Calculated properties

## CuBa$_{2}$O$_{3}$ (#71), -0.5% uniaxial strain along [001]
PET-MAD-S 1.6 (machine-learned potential) results
volume: 17.0 Å³/atom

## ordered In$_{0.375}$Ga$_{0.625}$P$_{0.25}$As$_{0.75}$ (#160), +1.6% biaxial strain in the (0001) plane, other dimensions held
DFT (r2SCAN) results
energy relative to the unstrained cell: 6.083 meV/atom
mean in-plane stress, positive in tension: 2.421 GPa

## Al$_{2}$GaN$_{3}$ (#44), +1.5% uniaxial strain along [001]
DFT (r2SCAN) results
volume: 10.8 Å³/atom

## ordered Hf$_{0.5}$Ti$_{0.5}$Ag (#99)
hybrid DFT (HSE06) results
lowest optical phonon at the zone centre (negative if imaginary): 120.8 cm⁻¹